[DFT-PBEsol] AuBaGe (space group P6₃/mmc), neutral native germanium interstitial, 24-atom simulation cell: density of states N(E) averaged over approximately EF ± 0.4 eV = 0.515 states/eV per atom
[HSE03] AlTi₂C MAX phase, nitrogen substituting for carbon, site fraction 1/8: density of states N(E) averaged over approximately EF ± 0.4 eV = 0.300 states/eV per atom
[DFT-PBEsol] AlMn₈NbHf₂ (space group P3m1), neutral aluminum-on-manganese antisite (next to 6 Mn), 36-atom simulation cell: density of states N(E) averaged over approximately EF ± 0.4 eV = 1.190 states/eV per atom, spin polarization near EF = 0.97 %, total spin magnetic moment of the cell = 0.804 μB, largest atomic spin magnetic moment = 0.157 μB
[r²SCAN+SOC] AgPdZr (space group P4/nmm): density of states N(E) averaged over approximately EF ± 0.4 eV = 0.599 states/eV per atom
[r²SCAN+SOC] PdSbF₆ (space group Fm3̄m), neutral palladium vacancy, 32-atom simulation cell: density of states N(E) averaged over approximately EF ± 0.4 eV = 0.464 states/eV per atom
[hybrid DFT (HSE06)] ZnCu₃Ca₂Ge₄ (space group P4̄m2), neutral calcium-on-copper antisite (4-fold site), 30-atom simulation cell: density of states N(E) averaged over approximately EF ± 0.4 eV = 0.266 states/eV per atom
[DFT (LDA)] Al₄PdSi (space group I4₁/amd): density of states N(E) averaged over approximately EF ± 0.4 eV = 0.280 states/eV per atom
[DFT (r2SCAN)] Pt₂IrTi (space group P4/mmm), nickel substituting for platinum, site fraction 1/16: density of states N(E) averaged over approximately EF ± 0.4 eV = 0.502 states/eV per atom
[DFT-PBEsol] WNb₄Ge₃ (space group C2/c) (remark: doubtful: the average over energy may be far from the value at the Fermi level itself, and can even change the other way): density of states N(E) averaged over approximately EF ± 0.4 eV = 0.545 states/eV per atom
[DFT (r2SCAN)] Al₂Co₂Ge (space group P3̄m1), neutral germanium-on-aluminum antisite, 30-atom simulation cell: density of states N(E) averaged over approximately EF ± 0.4 eV = 0.549 states/eV per atom
[DFT-PBEsol] Mo₂Sn₂S₇Te (space group Cm): density of states N(E) averaged over approximately EF ± 0.4 eV = 0.410 states/eV per atom
[DFT (r2SCAN)] Ga₆RuSr₂ (space group P3̄), tin substituting for gallium, site fraction 1/18: density of states N(E) averaged over approximately EF ± 0.4 eV = 0.399 states/eV per atom
[HSEsol] La2AgZn3Ga4 (space group P-4m2), neutral Zn vacancy (5-fold site), 30-atom cell: density of states N(E) averaged over approximately EF ± 0.4 eV = 0.360 states/eV per atom
[OFR2] NiAg2Al5 (space group R3m): density of states N(E) averaged over approximately EF ± 0.4 eV = 0.430 states/eV per atom
[hybrid DFT (HSE06)] AlCo₆Si (space group P4/mmm), neutral cobalt vacancy (next to 4 Al and 8 Co), 32-atom simulation cell (remark: doubtful: the cells may be in different spin or electronic states, so their differences needn't come from the stated change): density of states N(E) averaged over approximately EF ± 0.4 eV = 0.196 states/eV per atom, spin polarization near EF = 34.28 %, total spin magnetic moment of the cell = 36.75 μB, largest atomic spin magnetic moment = 2.112 μB
[DFT-PBEsol] NiCo₅S₈ (space group F4̄3m): density of states N(E) averaged over approximately EF ± 0.4 eV = 0.596 states/eV per atom
[r²SCAN+SOC] Ir₂TiCaGe (space group I4̄m2), neutral iridium vacancy, 25-atom simulation cell: density of states N(E) averaged over approximately EF ± 0.4 eV = 0.651 states/eV per atom
[TM] PtIr₆Fe (space group P4/mmm): density of states N(E) averaged over approximately EF ± 0.4 eV = 1.105 states/eV per atom, spin polarization near EF = 18.32 %, largest atomic spin magnetic moment = 2.542 μB
[optB88-vdW] WTiMo2S8 (space group Pmm2), Sc substituting for Mo (site 2 of 2), 1 in 4: density of states N(E) averaged over approximately EF ± 0.4 eV = 0.291 states/eV per atom
[DFT-PBEsol] SrMnP (space group P4/nmm), neutral P-on-Mn antisite, 24-atom cell (remark: doubtful): density of states N(E) averaged over approximately EF ± 0.4 eV = 0.767 states/eV per atom, spin polarization near EF = -14.40 %, total spin magnetic moment of the cell = 7.398 μB, largest atomic spin magnetic moment = 1.770 μB
[DFT-PBEsol] Sr2AgCuBi2 (space group Amm2): density of states N(E) averaged over approximately EF ± 0.4 eV = 0.140 states/eV per atom
[TASK] Ir₃Ta₂Mg₂ (space group R3̄m), neutral tantalum-on-magnesium antisite, 28-atom simulation cell: density of states N(E) averaged over approximately EF ± 0.4 eV = 0.284 states/eV per atom
[rSCAN] Pd₅RuNb₂ (space group Pbam): density of states N(E) averaged over approximately EF ± 0.4 eV = 0.614 states/eV per atom
[vdW-DF] La₆GeTe₅ (space group C2/m): density of states N(E) averaged over approximately EF ± 0.4 eV = 0.609 states/eV per atom